Calculated properties

| Compound | Symmetry | System | Functional | Remark | Result |
|---|---|---|---|---|---|
| rock salt MgO | - | F–Ti complex (F_O–Ti_Mg), charge +1, spin 1, about C4v symmetry, nucleus: O with 6 Mg at 2.09 to 2.10 Å, 4.69 Å from the atom with the most spin, mean of 4 alike | r2SCAN on HSE06 geometries | - | quadrupole coupling eQVzz/h of ¹⁷O -0.03 MHz; net spin on the atom (in its Voronoi cell) 0.001 electrons |
| α-quartz GeO2 | - | Y at the Ge position, charge +1, spin 1, about C1 symmetry, nucleus: O with 1 Ge at 1.71 Å and 1 Y at 2.07 Å, 2.78 Å from the atom with the most spin | r2SCAN on HSE06 geometries | a lower, rearranged state exists; the ground state is unsure | quadrupole coupling eQVzz/h of ¹⁷O -5.55 MHz; net spin on the atom (in its Voronoi cell) 0.062 electrons |
| baddeleyite-type HfO2 | - | La–Zr complex (La_Hf–Zr_Hf), charge 0, spin 1/2, about C1 symmetry, nucleus: O with 1 O at 2.09 Å and 4 Hf at 2.19 to 2.46 Å, 2.09 Å from the atom with the most spin | r2SCAN on HSE06 geometries | - | quadrupole coupling eQVzz/h of ¹⁷O -6.47 MHz; net spin on the atom (in its Voronoi cell) 0.424 electrons |
| corundum (Al2O3) | - | Cl–F complex (Cl_O–F_O), charge -1, spin 1/2, about C1 symmetry, nucleus: O with 4 Al at 1.79 to 2.02 Å, 2.67 Å from the atom with the most spin | r2SCAN on HSE06 geometries | this charge is never the stable one | quadrupole coupling eQVzz/h of ¹⁷O 2.41 MHz; net spin on the atom (in its Voronoi cell) 0.081 electrons |
| HfZrO4 | Pc | Si–Si complex (Si_Hf–Si_Hf), polar orthorhombic phase, Hf and Zr in alternate (001) planes, charge -1, spin 1/2, about C1 symmetry, nucleus: O with 1 Si at 1.67 Å and 2 Zr at 2.19 to 2.38 Å, 2.38 Å from the atom with the most spin | r2SCAN on HSE06 geometries | this charge is never the stable one | quadrupole coupling eQVzz/h of ¹⁷O -3.49 MHz; net spin on the atom (in its Voronoi cell) 0.043 electrons |
| anatase (TiO2) | - | Al–Y complex (Al_Ti–Y_Ti), charge -1, spin 1/2, about Cs symmetry, nucleus: O with 3 Ti at 1.92 to 2.00 Å, 2.69 Å from the atom with the most spin, mean of 2 alike | DD-PBE0 on HSE06 geometries | this charge is never the stable one; the sign means little, as η is near 1 | quadrupole coupling eQVzz/h of ¹⁷O -1.10 MHz |
| tetragonal rutile SnO2 | - | Ni at the Sn position, charge -2, spin 1, about D2h symmetry, nucleus: O with 2 Sn at 2.01 Å and 1 Ni at 2.08 Å, 2.08 Å from the atom with the most spin, mean of 2 alike | r2SCAN on HSE06 geometries | - | quadrupole coupling eQVzz/h of ¹⁷O 6.33 MHz; net spin on the atom (in its Voronoi cell) 0.031 electrons |
| sinoite (Si2N2O) | - | Al–P complex (Al_Si–P_Si), charge +1, spin 1/2, about C1 symmetry, nucleus: O with 2 Si at 1.61 to 1.64 Å, 2.65 Å from the atom with the most spin | r2SCAN on HSE06 geometries | - | quadrupole coupling eQVzz/h of ¹⁷O -4.74 MHz; net spin on the atom (in its Voronoi cell) 0.027 electrons |
| zircon (ZrSiO4) | - | F–Y complex (F_O–Y_Zr), charge +1, spin 1/2, about C1 symmetry, nucleus: O with 1 Si at 1.66 Å and 2 Zr at 2.23 to 2.28 Å, 2.44 Å from the atom with the most spin | HSE06 | the sign means little, as η is near 1 | quadrupole coupling eQVzz/h of ¹⁷O 4.04 MHz; field-gradient asymmetry η 0.90 |
| m-ZrO2 | - | Nb–F complex (Nb_Zr–F_i), charge -2, spin 1, about C1 symmetry, nucleus: O with 2 Zr at 2.01 to 2.03 Å and 1 Nb at 2.10 Å, 2.1 Å from the atom with the most spin | DD-PBE0 on HSE06 geometries | the sign means little, as η is near 1 | quadrupole coupling eQVzz/h of ¹⁷O 1.73 MHz |
| tetragonal HfSiO4 | I4_1/amd | P–vacancy complex (P_Si–Va_Si), charge 0, spin 1/2, about C1 symmetry, nucleus: O with 2 Hf at 1.94 to 1.97 Å, 2.5 Å from the atom with the most spin | r2SCAN on HSE06 geometries | the sign means little, as η is near 1 | quadrupole coupling eQVzz/h of ¹⁷O -0.65 MHz |
| C-type Y2O3 | - | Hf at the Y position, charge 0, spin 1/2, on the Y site with 6 O at a mean 2.28 Å, about C1 symmetry, nucleus: O with 4 Y at 2.22 to 2.29 Å, 2.24 Å from the atom with the most spin | r2SCAN on HSE06 geometries | - | quadrupole coupling eQVzz/h of ¹⁷O -0.91 MHz; net spin on the atom (in its Voronoi cell) 0.065 electrons |
| wurtzite ZnO | P6_3mc | N–S complex (N_O–S_O), charge +2, spin 1/2, about C1 symmetry, nucleus: O with 4 Zn at 1.96 to 1.99 Å, 3.05 Å from the atom with the most spin | r2SCAN on HSE06 geometries | - | quadrupole coupling eQVzz/h of ¹⁷O -0.49 MHz; net spin on the atom (in its Voronoi cell) 0.031 electrons |
| alpha-quartz SiO2 | - | F–Zr complex (F_O–Zr_Si), charge 0, spin 1/2, about C1 symmetry, nucleus: O with 1 Si at 1.60 Å and 1 Zr at 1.93 Å, 1.93 Å from the atom with the most spin | r2SCAN on HSE06 geometries | this charge is never the stable one | quadrupole coupling eQVzz/h of ¹⁷O -2.15 MHz; net spin on the atom (in its Voronoi cell) 0.020 electrons |
| cubic BN | - | O–vacancy complex (O_N–Va_N), charge +1, spin 1/2, about Cs symmetry, nucleus: O with 3 B at 1.54 to 1.55 Å, part of the defect, 2.27 Å from the atom with the most spin | r2SCAN on HSE06 geometries | this charge is never the stable one | quadrupole coupling eQVzz/h of ¹⁷O 6.58 MHz; net spin on the atom (in its Voronoi cell) 0.034 electrons |